DFT results

DFT-LDA run on monoclinic ordered Ta0.5Nb0.5N [P2/m] finished: minimum first-shell distance around Nb = 2.181 Å, longest Nb–X distance (X = first-shell neighbor) = 2.226 Å
DFT (PBEsol) run on monoclinic ZrNb7 [P2/m] finished: minimum first-shell distance around Nb = 2.768 Å, longest Nb–X distance (X = first-shell neighbor) = 3.358 Å
r2SCAN meta-GGA run on orthorhombic ScPb2NbO6 [Pmm2], uniaxially strained by +1.6% along [010], zero transverse strain (remark: doubtful) finished: minimum first-shell distance around Nb = 1.811 Å
DFT (PBE) run on monoclinic YNbO4 [P21/c] finished: minimum first-shell distance around Nb = 1.948 Å, longest Nb–X distance (X = first-shell neighbor) = 2.066 Å
PBE+D3(BJ) run on monoclinic Li2Nb4O11 [C2/m] finished: minimum first-shell distance around Nb = 1.739 Å, longest Nb–X distance (X = first-shell neighbor) = 2.115 Å
r2SCAN meta-GGA run on monoclinic ZrNbNi2 [Pm] finished: minimum first-shell distance around Nb = 2.603 Å, longest Nb–X distance (X = first-shell neighbor) = 2.773 Å
r2SCAN meta-GGA run on monoclinic HfNbNO3 [P21] finished: minimum first-shell distance around Nb = 1.937 Å, longest Nb–X distance (X = first-shell neighbor) = 2.228 Å
DFT (PBEsol) run on monoclinic TiNbMoSi6 [P2] finished: minimum first-shell distance around Nb = 2.588 Å, longest Nb–X distance (X = first-shell neighbor) = 2.749 Å
DFT (PBE) run on monoclinic TaNb3C2N2 [C2/m] finished: minimum first-shell distance around Nb = 2.189 Å, longest Nb–X distance (X = first-shell neighbor) = 2.280 Å
DFT (PBE) run on monoclinic NbReSi4 [C2/m] finished: minimum first-shell distance around Nb = 2.644 Å, longest Nb–X distance (X = first-shell neighbor) = 2.655 Å
DFT (PBEsol) run on orthorhombic TiNbCo4 [Pmma], (010) in-plane biaxial strain of +1.6% (remark: doubtful) finished: minimum first-shell distance around Nb = 2.732 Å
DFT-LDA run on KNbO3 [P4mm], +2.25% biaxial strain in the (001) plane (remark: doubtful) finished: minimum first-shell distance around Nb = 1.914 Å